DFT results

AlReV2 [No. 225] was studied in DFT-PBE, where its density of states within about 0.4 eV of the Fermi level equals 1.171 states/eV per atom and its energy of mixing from AlRe3 and AlV3 in the Fm-3m structure equals -124.3 meV/atom. the PdPtW(1 0 0) surface [No. 44] (film 6.9 angstroms in thickness) was studied in MACE-MPA-0 (machine-learned potential), where its surface energy equals 2.63 J/m². Within DFT-PBE, the BrNaO3(0 0 1) surface [No. 198] (film 10.0 angstroms in thickness) is found to have an ionization energy of 6.50 eV. Within DFT-PBEsol, a Ge substitutional on Si (Ge_{Si}) in fluorite-type NiSi2 (substituted fraction x = 1/16) is found to have a substitution energy of 0.49 eV. In the lab, undoped MgO (rock salt, Fm-3m) shows a band gap of 7.7 eV. Within hybrid DFT (HSE06), a N substitutional on O (N_{O}) in B4 MgO (dopant: N, 4.17%) (remark: doubtful) is found to have a calculated widest gap near the Fermi level of 2.672 eV. the ReRu3(0001) surface [No. 194] (film 4.3 angstroms in thickness) was studied in DFT-PBE, where its surface energy equals 2.58 J/m². Within DFT-PBE, neutral O in an interstitial position (O_{i}) in alpha-N4Si3 (calculated in a cell of 28 atoms) is found to have a largest shift of a host atom of 0.196 Å. When bulk GaP (zinc blende, F-43m) is measured, the band gap is 2.26 eV (indirect). Within HSE06@PBE, the zinc-blende GaP(1 1 0) surface (film 7.8 angstroms in thickness) is found to have a calculated band gap of 1.96 eV.